* corundum (Al$_2$O$_3$), pair made of Mg substituting for Al and N substituting for O, lowest-energy configuration for each charge state: DFT-HSE06 (remark: the supercell may bias an open shell's anisotropy; not checked against measurements) gradient of formation energy against tensile biaxial strain, (001) plane, charge +1, p-type limit (E$_F$ at VBM) -183 meV/%, lowest slope of formation energy vs. tensile strain among defect orientations, uniaxial stress along [100], charge +1, Fermi level at the valence band maximum -97 meV/%, maximum strain derivative of the defect formation energy over orientations, uniaxial tension along [100], charge state +1, Fermi level at the VBM -42 meV/%